C12H4P2Se2 (P-1), at 4 GPa | r²SCAN+D3(BJ) | calculated electronic band gap 0.28 eV
LuSc5SiSe3S2 (Cm, #8) | optB88-vdW | calculated electronic band gap 0.00 eV
MnCoZn2 (I4/mmm, #139) | HSE06 hybrid DFT | calculated electronic band gap 0.00 eV
BaLuCuS2Se (Cmcm, #63) | HSE06 hybrid DFT | calculated electronic band gap 1.97 eV
TaSe2 (Fmm2), +2% biaxial strain in the (010) plane | rVV10 | calculated electronic band gap 0.00 eV [experiment: unstrained TaSe2 (phase not stated): band gap 0 eV (a metal, no gap)]
LiUFe4P4 (Cmmm, #65) | HSE06 hybrid DFT | calculated electronic band gap 0.00 eV
CrHfF6 (I4/mmm, #139), opposite spins on successive (001) layers | HSE06 hybrid DFT | calculated electronic band gap 3.80 eV
ReSTe (P-6m2, #187) | DFT (PBEsol) | calculated electronic band gap 0.00 eV